DFT results

Sc2Ni2BiSb [R3m] / DFT-r2SCAN / energy of formation -0.85 eV/atom
orthorhombic ordered Cd0.8Hg0.2Se0.2Te0.8 [Imm2, orthorhombic] / PET-MAD-S 1.6 (machine-learned potential) / energy of formation -0.53 eV/atom